Calculated properties

Task: estimate the r2SCAN+U result for La2CuFeO6 (P21/c).
Answer: local magnetic moment on Cu -0.90 μB and local magnetic moment on Fe 3.76 μB

Q: What does DFT-r2SCAN give for Zr2Ru5SnSi2 (P4/mbm)?
A: The V/N is 15.6 Å³/atom.